Simulation summary

Calculations on the reaction Ru(CH2CHCHCH2)(PhEt)* → Ru(CH2CHCHCH)(PhEt)* + H* on Ru(10-15) precovered with 11.8 H per nm² (1.69 nm² cell, PhEt: ethylbenzene) with harmonic transition-state theory on optB88-vdW//rev-vdW-DF2 (remark: the same calculation in rev-vdW-DF2 missed its lab check on clean surfaces' barriers; an adsorbate's ring lies on the surface, and has nearly left its metal; the barrier may be too low, as DFT didn't follow the whole path; may be too fast, as any rise to the separated fragments isn't counted) yield a log10 k$_{f}$(200 °C) in s⁻¹ of 6.2, a log10 k$_{f}$(300 °C) in s⁻¹ of 7.4 and a log10 k$_{f}$(400 °C) in s⁻¹ of 8.2.

With DD-PBE0 on r²SCAN geometries, we obtain for a single interstitial Mg atom in a-Si$_{4}$O$_{5}$N$_{2}$ (q = +1, E$_{F}$ = E$_{g}$/2 above the VBM, average of the lowest-energy sites of all cells) (remark: not checked against measurements; a learned potential made the glass) a solution energy relative to an isolated Mg atom of -1.48 eV.

With RPBE on rescaled r²SCAN geometries, we obtain for the $\mathrm{B_{i}}$ defect in zirconium nitride [Fm$\bar{3}$m] (B replaces N and the displaced N goes off-lattice (lowest-energy site), 1 N neighbours, vs. α-rhombohedral B) (remark: not checked against measurements) an energy of solution ΔE$_{sol}$ (ZPE not included) of 3.41 eV.

With HSE, we obtain for Nb on Mo's site beside O on Se's site in free-standing monolayer 2H-MoSe$_{2}$ (remark: not checked against measurements) a binding energy E$_{b}$ for neutral pair from neutral constituents (isolated defects minus complex) of 0.38 eV.

With r²SCAN+rVV10, we obtain for a Si DB backed by three O atoms near the Si$_{0.75}$Ge$_{0.25}$(110)/SiO$_{2}$ interface, Si$_{0.75}$Ge$_{0.25}$ strained to Si (4.3 Å into the amorphous SiO2 from interface 2, total charge 0, reaction: Si-H + NH3 → Si-NH2 + H2) (remark: one path at one site in one model; an end point may not be fully relaxed; may include a change elsewhere in the stack; more than one step, with one saddle converged; the path dips below its end; not checked against measurements) a reverse barrier of 1.54 eV.

Calculations on the $\mathrm{Co_{Ti}}$ defect in tetragonal STO (charge 0, spin 1/2, about C1 symmetry, nucleus: O with 1 Co at 1.83 Å, 1 Ti at 2.13 Å and 4 Sr at 2.63 to 2.79 Å, 1.83 Å from the atom with the most spin) with HSE (remark: some of the distortion may be the host's own) yield a PAW-sphere p spin population of the atom of 0.019 electrons.

With HSE, we obtain for C on O's site next to interstitial H in HfZrO4 [Pc] (on the O site with 2 Hf + 1 Zr neighbours at a mean 2.11 Å, net spin 1 μB at charge 0 and 0 μB at charge -1, in a metastable form at charge -1) (remark: one charge is never the lowest (negative U); such energies were too low in their lab check) a vertical optical emission energy, conduction band to defect, charge 0 before capture of 1.70 eV and a vertical optical ionization energy, electron to the conduction band, initial charge state -1 of 3.95 eV.

With GGA-PBEsol, we obtain for an SnS-type monolayer of SnSiSeTe (Si and Se above, Sn and Te below) (in a form with no polar shift, on its own relaxed lattice) (remark: not checked against measurements; the gap closes away from the polar form, so it's sensitive to the k-mesh) an energy relative to the polar phase of 212.29 meV per 4-atom cell.